DFT results

the gas-phase reaction CH3C(CH3)2CH3 → CH3C(CH3)CH3 + CH3 was studied in a collision-limit estimate on ωB97M-V//PBE0-D3(BJ) with Lindemann falloff (remark: not checked against measurements), where its log10(k_max / s⁻¹) at 300 °C in 100 Pa N2, with k_max an upper bound on the rate constant equals -12.6. the dissociation of adsorbed CH3CHCH into adsorbed CH3CCH and H on the Al/Ir-terminated IrAl(110) surface was studied in rev-vdW-DF2 (remark: not checked against measurements), where its reaction energy with each species adsorbed separately equals -0.60 eV. Within r2SCAN, an O atom (neighbours Ga at 1.86 Å (which has 4 O), Zn at 1.91 Å (4 O), Zn at 2.10 Å (5 O), Ga at 2.29 Å (5 O); 2.37 Å from the defect) at an O vacancy (charge +2; the missing O was bonded to 2 In, 1 Ga and 1 Zn; nearest metals Ga at 2.2 Å, Zn at 2.4 Å, In at 2.4 Å, In at 3.0 Å and Zn at 3.4 Å) in InGaZnO4 in the amorphous state (remark: such values missed their lab check; a learned potential made the glass) is found to have a ¹⁷O QCC (C_Q) of -3.16 MHz and an EFG asymmetry parameter η of 0.47. Within r2SCAN, substitutional Hf on the Sc site at a superlattice intrinsic stacking fault on the (111) plane in Al3Sc (scandium trialuminide) in Pm-3m, #221 (displacement vector 1/3[-1-12]) (remark: not checked against measurements) is found to have an E_seg at the site nearest the fault plane, negative for binding of 0.095 eV, an E_seg at the most stable site near the fault, negative for binding of 0.015 eV and a change in fault energy per 1% of sites, estimated for a dilute random solid solution of 1.9 mJ/m². The reaction PH3(g) → PH2* + H* (dissociative adsorption) at the two atoms of the upper terrace's last dimer (bare Si and bare Si) on otherwise hydrogen-terminated Si(001) 2x1 surface with rebonded SB-type steps (surface cell area 4.73 nm²) was studied in HSE06-D3(BJ)//r2SCAN+rVV10 (remark: not checked against measurements), where its adsorption energy before reaction (negative if bound) equals -1.03 eV and its reaction energy ΔE, separated reactants → product equals -2.40 eV. Within RPBE + harmonic transition-state theory on rescaled r2SCAN geometries and vibrations, diffusion of interstitial F in AlN2Ti in I41/amd, #141 (F on the N site with that atom kicked out in the ground state, along the fastest diffusion direction, [001], HF and H2 at 1 bar each, assuming a dilute solution and no compound formation) (remark: not checked against measurements; reaching this path from the most stable site may cost more) is found to have a common logarithm of the permeability coefficient in atoms per metre per second at 100 °C of -59.4, a common logarithm of the permeability coefficient in atoms per metre per second at 400 °C of -25.4 and a common logarithm of the permeability coefficient in atoms per metre per second at 800 °C of -9.3. the attack of two HF molecules in water that cleaves the Si–O bond of Si(OSiH3)3-OH (a molecular model of SiO2) (extra explicit H2O: 3, etchant: 1 mol/L, preassociated, mechanism: associative) was studied in ωB97M-V/SMD//B3LYP-D4 (remark: this method missed its lab check), where its product-complex free energy at 25 °C, referenced to the free reactants equals 9.0 kJ mol⁻¹. Within PBEsol, N at the Σ3 (111)[1-10] symmetric tilt grain boundary in fcc Rh (one solute atom per 0.75 nm²) (remark: only its sign in r2SCAN was checked against measurements) is found to have a Rice-Wang change in work of separation per solute atom, solute left in its as-cleaved position (negative if embrittling) of -0.45 eV. Within HISS, interstitial Co (Co(i)) in monoclinic hafnia in P21/c, #14 (N↑ − N↓ equivalent to 0 μB at q = -1 and 1 μB at q = -2) (remark: one charge is never the lowest (negative U); this method missed its lab check) is found to have a transition level ε(-/2-) measured from the VBM of 6.28 eV and a transition level ε(-/2-) measured down from the CBM of 0.30 eV. Within HSE06, Ni at the In position (Ni(In)) in AlAs4In3 in P-43m, #215 (ordered alloy, chemical potentials referenced to the elemental phases) (remark: a hybrid suits this metal reservoir poorly; not checked against measurements) is found to have a formation energy with the Fermi level at midgap of 1.12 eV, an energetically most favorable charge state, Fermi level halfway between VBM and CBM of -1 e, a formation energy at the VBM for charge state 0 of 1.58 eV and a formation energy at the VBM for charge state -1 of 1.64 eV. SiCl3OC(CH3)(CHC(CH3)(O))* → SiCl2OC(CH3)(CHC(CH3)(O))* + Cl* on Co/Si-terminated CoSi(100) was studied in RPBE//rev-vdW-DF2 (remark: not checked against measurements; a lower, chelated state may have been missed), where its reaction energy with each species adsorbed separately equals -1.25 eV. Within r2SCAN+rVV10, bilayer BN (0° twist, sliding from Ab Bc to Ab Ca) (under a normal load of 8 GPa, stacking sequence read from the bottom, uppercase = anion) (remark: this method missed its lab check) is found to have a domain wall (DW) width (shear type, Frenkel-Kontorova estimate) of 3.93 nm.